Simulation summary

[r2SCAN meta-GGA] CaLa₂Ga₃ (P4/mmm) (remark: without LO-TO splitting): highest Γ-point phonon frequency = 181 cm-1